Calculated properties

crystal  space group  method  remark  enthalpy of formation [eV atom⁻¹]
KSnH  P21/m  PBEsol+SOC  -  -0.22
ordered Hf0.5Zr1.5Pd  P4mm  r²SCAN  -  -0.51
ordered RbSbS0.5TeSe0.5  P1  PET-OMAD-S (machine-learned potential)  -  -0.56
LaPdBi2  P4/nmm  vdW-DF-cx  doubtful: it includes the strain energy of another functional's geometry  -0.75
Cs2HfSe3  Cmcm  SCAN  doubtful: it includes the strain energy of another functional's geometry  -1.58
Pt3Rh  P-6m2  r²SCAN  -  0.03
ordered Cs0.5K0.5GaPb  P4mm  SCAN+rVV10  -  -0.25
Ir2Ag3  R-3m  r²SCAN  -  0.29
Ta3AsP2  P-6m2  mBEEF  -  -0.77
Ta2GeP  Pc  r2SCAN+SOC  -  -0.51
Ti3AlCN MAX phase  P-3m1  WC  doubtful: it includes the strain energy of another functional's geometry  -1.15
LaZn3Si  I4mm  r2SCAN+rVV10  -  -0.51